sodium- and yttrium-codoped wurtzite ZnO, with 16.7% and 16.7% of cation sites occupied, respectively (stress-free, Zn32Na8Y8O48 SQS supercell, one configuration) was studied in DFT-LDA (remark: the same calculation in r2SCAN+rVV10 missed its lab check), where its ε_xx^∞ (x ⊥ c) equals 4.32 and its high-frequency dielectric constant parallel to the c axis equals 4.39.
Within HISS, a substitutional As impurity at the O site in zinc oxide (ZnO) (μ_tot(q = +4) = 1 μB, μ_tot(q = +3) = 0 μB) (remark: it has rearranged away from the named sites; one charge is never the lowest (negative U); the same atoms are lower as another defect; an unsure charge correction; such values missed their lab check) is found to have a PL FWHM (0 K, electron capture, initial charge +4) of 0.44 eV.
Within r2SCAN+rVV10, the reaction Sn-O + NH3 → Sn-NH2 + H-O of one molecule with one Sn-O bond in amorphous-phase ZnSnO3 (at one 2.03 Å bond picked as typical, with the attacked Sn bonded to 6 O, and the leaving O to 1 Zn and 2 Sn at angles of 106° and 128° to the bond, before the molecule comes) (remark: a learned potential made the glass) is found to have an atoms-in-molecules (AIM) charge on the Sn undergoing attack of 2.54 e and a net Bader charge on the departing O of -1.28 e.
Within r2SCAN ΔSCF on r2SCAN+rVV10 geometries, a C atom (bonded to 2 H and 2 C; one of 2 alike) of intact adsorbed BuOH on clean Co(0001) surface (at a coverage of 1.19/nm²) (remark: not checked against measurements; the hole is probably overscreened in this small cell) is found to have a core-level C 1s binding-energy shift (relative to C bonded to 2 H and 2 C in gaseous BuOH, a mean over 2 such atoms, after adding the adsorbate-free surface's work function) of -0.47 eV and a final-state (screening) part of the C 1s shift (relative to C bonded to 2 H and 2 C in gaseous BuOH, a mean over 2 such atoms, after adding the adsorbate-free surface's work function) of -1.93 eV.